First-principles data

| compound | space group | system | functional | remark | migration barrier [eV] |
|---|---|---|---|---|---|
| InGaZnO4 | P2/m | Br migration by the interstitial mechanism, with its cations ordered, path: the lowest for long-range travel along one line, charge +1 | DFT-r2SCAN | not checked against measurements | 1.19 |